DFT results

compound  system  functional  remark  defect charge stable across the Ge bandgap [e]
V_O+NH defect near the interface of a GeO2 layer on Ge(001)  d_int = 0.4 Å (in a-GeO2, from interface #1)  HISS  one site in one model; shallow levels aren't counted  0.00